Simulation summary

According to HSE06-D3(BJ)//r2SCAN+rVV10 with a CCSD(T) cluster correction, the reaction O-MoCl4* + H2O + H2O → O-MoCl3(OH)* + HCl + H2O (co-reactant's ligand exchange; following O-H* + MoCl5 → O-MoCl4* + HCl; the grafted Mo is bonded to one O of the surface) on α-cristobalite SiO₂(101) with 4.9 Q3 silanols (single Si-OH) per nm² (1.63 nm² cell) (remark: not checked against measurements) has a binding energy of both co-adsorbed molecules before reaction, negative if bound of -1.37 eV, a net reaction energy including product desorption, from separated reactants to separated products of 0.08 eV, a reaction energy to the adsorbed product state, referenced to the separated reactants, before desorption of -0.74 eV and a combined desorption energy of both gas-phase products of 0.83 eV.